Computed values

GeTe$_2$O$_6$ (P2$_1$/c, no. 14), Te$_\text{Ge}$ center, at the defect's most favorable μ limit | r2SCAN with HSE06 band edges (remark: further charges may be stable) | formation energy with Fermi level at valence band top (charge +2): -3.62 eV | formation energy with Fermi level at valence band top (charge +1): -0.70 eV | formation energy with Fermi level at valence band top (charge 0): 1.87 eV